Task: estimate the r2SCAN result for a Bi2Se2Te(100) slab (space group Immm) (8.5 Å thick).
Answer: specific surface energy 0.21 J/m2